Q: What does r2SCAN-L give for cubic AlCoIrSc (F4̄3m, no. 216)?
A: The formation enthalpy is -0.8 eV per atom.